r2SCAN run on orthorhombic Ba8CaMg2 (Immm, no. 71) finished: shear elastic modulus = 5.2 GPa, Young's modulus = 13.4 GPa, transverse contraction ratio = 0.28, mass density = 3.34 g/cm^3, bulk modulus (K) = 10.1 GPa, universal anisotropy index A^U = 1.1
r2SCAN run on cubic YSc3Fe (Pm-3m, no. 221) finished: shear elastic modulus = 28.1 GPa, Young's modulus = 71.9 GPa, transverse contraction ratio = 0.28, mass density = 3.85 g/cm^3, bulk modulus (K) = 54.1 GPa, universal anisotropy index A^U = 0.42